## the aqueous cleavage of the Ti-O bond of TiF3-OTi(OH)3 (a cluster model of TiO2) by HCl, 3 further explicit waters, etchant at 1 mol/L, its parts already together, a path on which the metal first binds the new group
PBE0-D3(BJ)/SMD//B3LYP-D4 results
remark: this method missed its lab check; the change with temperature is unreliable; the metal has fewer neighbors than in many solids, so may react far more easily than its film; the metal may hold too few waters; ωB97M-V's barriers on metals are below measured ones; forms with a further bridge, which can be much lower, were left out
log₁₀(k_TST/s⁻¹) per bond (80 °C, [preassociated etchant] = 1 M): 4.9

## Si–O bond scission by water in the aqueous phase for silicon oxynitride modeled as the Si(NH2)3-OSiH3 cluster, pure water, 3 explicit water molecules added, via the associative pathway
DLPNO-CCSD(T)/CBS//B3LYP-D4 plus ωB97M-V/SMD solvation results
remark: this method missed its lab check; the change with temperature is unreliable; probably overstates the barrier, as another protonated group would leave first
log10(k_Eyring/s⁻¹) per bond at 80 °C in pure water: -0.3
log10(k_Eyring/s⁻¹) per bond at 160 °C in pure water: 0.7

## Ge–Si bond cleavage by aqueous HF2⁻ in Ge(OSiH3)(SiH3)2-SiH3 (a cluster model of SiGe beneath its native oxide), explicit solvation by 3 further H2O, 1 mol dm⁻³ etchant, by an associative mechanism
r2SCAN-D4/SMD//B3LYP-D4 results
remark: this method missed its lab check; the change with temperature is unreliable; ωB97M-V's barriers for Ge and SiGe are far above those from measured etch rates
log10 of the per-bond transition state theory rate in s⁻¹ at 80 °C in 1 M etchant: -9.6

## Ge–Si bond cleavage by aqueous OH⁻ in Ge(OSiH3)2(SiH3)-SiH3 (a cluster model of SiGe beneath its native oxide), explicit solvation by 3 further H2O, 1 mol dm⁻³ etchant, by an associative mechanism
r2SCAN-D4/SMD//B3LYP-D4 results
remark: this method missed its lab check; the change with temperature is unreliable; rough, as its top isn't a saddle; ωB97M-V's barriers for Ge and SiGe are far above those from measured etch rates
log10 of the per-bond transition state theory rate in s⁻¹ at 80 °C in 1 M etchant: 0.7

## HCl-induced aluminum–oxygen bond cleavage in [Al(OH)3–OSi(OH)3]⁻ (a molecular model of aluminum silicate) in aqueous medium, 1 M pre-complexed etchant, +3 explicit H2O, new metal-ligand bond forms first
r2SCAN-D4/SMD//B3LYP-D4 results
remark: this method missed its lab check; the change with temperature is unreliable; the metal has fewer neighbors than in many solids, so may react far more easily than its film; the metal may hold too few waters; ωB97M-V's barriers on metals are below measured ones; forms with a further bridge, which can be much lower, were left out
log₁₀(k_TST/s⁻¹) per bond (80 °C, [preassociated etchant] = 1 M): 5.0

## neutral hydrolysis of the SiHF-Si backbond in water on an edge of the H-capped Si10 cage model of Si(100), pure water, 3 explicit water molecules added, via the associative pathway
r2SCAN-D4/SMD//B3LYP-D4 results
remark: this method missed its lab check; the change with temperature is unreliable
log10(k_Eyring/s⁻¹) per bond at 80 °C in pure water: 0.9
log10(k_Eyring/s⁻¹) per bond at 160 °C in pure water: 1.6

## F⁻-mediated splitting of GeH3-SiH3 (SiGe model cluster) at its Ge–Si bond under aqueous conditions, 1 M etchant, +3 explicit H2O, direct reaction, no adduct formed
ωB97M-V/C-PCM//B3LYP-D4 results
remark: this method missed its lab check; the change with temperature is unreliable; ωB97M-V's barriers for Ge and SiGe are far above those from measured etch rates
log10 of the per-bond transition state theory rate in s⁻¹ at 80 °C in 1 M etchant: -12.0

## breaking of the Ge-Si bond in a cluster model of SiGe, Ge(SiH3)(OH)2-SiH3, on reaction with NH2O⁻ in the aqueous phase, explicit solvation by 3 further H2O, 1 mol dm⁻³ etchant, by an associative mechanism
LC-ωPBE-D3(BJ)/SMD//B3LYP-D4 results
remark: this method missed its lab check; the change with temperature is unreliable; ωB97M-V's barriers for Ge and SiGe are far above those from measured etch rates
log10 of the per-bond transition state theory rate in s⁻¹ at 80 °C in 1 M etchant: -1.9